Computed values

Li3NbO4 [No. 121] (on the lattice of Li3VO4) was studied in DFT (PBEsol), where its C33 equals 100.1 GPa, its C44 equals 49.47 GPa, its ν (Hill average) equals 0.345, its polycrystalline longitudinal sound velocity equals 6.026 km/s, its transverse acoustic velocity vT in polycrystalline form equals 2.930 km/s and its Debye temperature derived from elastic moduli equals 447.4 K.

LaScO [P4/nmm] (on the lattice of LaAlO) was studied in DFT (PBEsol), where its C33 equals 119.2 GPa, its C44 equals 12.88 GPa, its ν (Hill average) equals 0.377, its polycrystalline longitudinal sound velocity equals 4.482 km/s, its transverse acoustic velocity vT in polycrystalline form equals 1.993 km/s and its Debye temperature derived from elastic moduli equals 239.5 K.

Ca2TaCo4Si3 [No. 115] was studied in DFT (PBEsol), where its C33 equals 184.5 GPa, its C44 equals 64.36 GPa, its ν (Hill average) equals 0.306, its polycrystalline longitudinal sound velocity equals 5.768 km/s, its transverse acoustic velocity vT in polycrystalline form equals 3.050 km/s and its Debye temperature derived from elastic moduli equals 410.9 K.

Within DFT (PBEsol), YRu2NiGa4 [No. 166] is found to have a C33 of 155.5 GPa, a C44 of 62.05 GPa, a ν (Hill average) of 0.314, a polycrystalline longitudinal sound velocity of 4.951 km/s, a transverse acoustic velocity vT in polycrystalline form of 2.578 km/s and a Debye temperature derived from elastic moduli of 344.1 K.

Within r2SCAN+D3(BJ), TaS2 [No. 166] is found to have a C33 of 52.38 GPa, a C44 of 10.94 GPa and a ν (Hill average) of 0.243.

Within DFT (PBEsol), Ta7Cr [No. 139] is found to have a C33 of 298.9 GPa, a C44 of 63.99 GPa, a ν (Hill average) of 0.361, a polycrystalline longitudinal sound velocity of 4.275 km/s, a transverse acoustic velocity vT in polycrystalline form of 1.994 km/s and a Debye temperature derived from elastic moduli of 260.6 K.

Within hybrid DFT (HSE06), CdHfN2 [No. 156] is found to have a C33 of 361.2 GPa, a C44 of 31.41 GPa, a ν (Hill average) of 0.332, a polycrystalline longitudinal sound velocity of 5.309 km/s, a transverse acoustic velocity vT in polycrystalline form of 2.663 km/s and a Debye temperature derived from elastic moduli of 372.4 K.

Within DFT (LDA), Ti2Ag2CoCuAl2 [P-4m2] is found to have a C33 of 178.8 GPa, a C44 of 68.27 GPa, a ν (Hill average) of 0.395, a polycrystalline longitudinal sound velocity of 5.368 km/s, a transverse acoustic velocity vT in polycrystalline form of 2.237 km/s and a Debye temperature derived from elastic moduli of 312.9 K.